First-principles data

Formula; Space group; Case; Method; Volume [Å³/atom]
ordered Zn0.25Cd0.75Se; No. 215; -; PBEsol+D3(BJ); 26
RuNiSi4; P4/mmm; -1.5% biaxial strain in the (110) plane; DFT-PBE; 14
Sr2N; R-3m; +2.4% uniaxial strain along [0001]; DFT-PBEsol; 29
Hf2Zr2TiS10; No. 166; -; SevenNet-l3i5 (machine-learned potential); 19
CdMg2ZnO4; No. 38; -; PET-OMAD-S (machine-learned potential); 13
TaNbSe5; No. 74; -; MACE-MPA-0 (machine-learned potential); 28
rock-salt CsBr; Fm-3m; -3% biaxial strain in the (001) plane; DFT-PBE; 48
La2Au2SnAs; No. 187; ε_biax = -3% in the (0001) plane; CHGNet 0.3.0 (machine-learned potential); 25